| compound | space group | functional | remark | result | experimental value |
|---|---|---|---|---|---|
| V2SiO4 | Pmma | r2SCAN+DMFT at 600 K | - | relative contribution of one type of magnetic ion to the states at the poorer band edge (DMFT) 92 % | - |
| PdGaF7 | Imma | r2SCAN+rVV10 | - | formation energy from the elements -2.02 eV/atom | - |
| Sr2VO4F | Pbca | r2SCAN meta-GGA | - | volumetric mass density 4.01 g/cm^3; formation energy ΔE_cp relative to the most competing phases 50 meV/atom; E_coh per atom 5.87 eV/atom | - |
| FeCo4Pt | P-6 | r2SCAN meta-GGA | - | net magnetic moment μ 1.74 μ_B/atom | - |
| Mg4Ti3VN8 | R-3m | DFT (PBEsol) | the magnetic order is undecided | largest atom-resolved magnetic moment 0.25 Bohr magnetons; net magnetization 0.00 T; absolute spin polarisation at the Fermi level 0.00 %; energy by which FM order is favored over the best competing order -1 meV per magnetic atom | - |
| MgSe | Fm-3m | DD-RSH-CAM with spin-orbit coupling | - | calculated VBM–CBM gap 4.27 eV | MgSe (zincblende, F-43m): band gap 4.0 eV |
| CrBi3As | P-1 | r2SCAN+rVV10 | - | largest atom-resolved magnetic moment 2.89 Bohr magnetons; net magnetization 0.00 T; absolute spin polarisation at the Fermi level 5 %; energy by which FM order is favored over the best competing order -105 meV per magnetic atom | - |
| GaP | - | a fit to the RPA's screening (on r2SCAN's bands) | - | range-separation parameter μ 1.24 Å⁻¹ | - |
| Sb2O3F4 | C2/c | HSE06 hybrid DFT | - | calculated minimum vertical gap between the valence and conduction bands 3.80 eV | - |
| MgTi2Te4 | Fd-3m | r2SCAN+rVV10 | - | largest atom-resolved magnetic moment 0.95 Bohr magnetons; net magnetization 0.11 T; absolute spin polarisation at the Fermi level 100 %; energy by which FM order is favored over the best competing order 12 meV per magnetic atom | - |
| CuNi3O6 | Cmmm | r2SCAN+DMFT at 600 K, paramagnetic | - | largest DMFT instantaneous local moment m_inst along the spin quantisation axis 1.32 Bohr magnetons; largest long-lived local moment of the paramagnet along a single axis from dynamical mean-field theory 0.78 Bohr magnetons; calculated paramagnetic-phase band gap from dynamical mean-field theory 0.0 eV | - |
| Fe2WO6 | Aea2 | r2SCAN+U | - | volumetric mass density 4.96 g/cm^3; formation energy ΔE_cp relative to the most competing phases 96 meV/atom | - |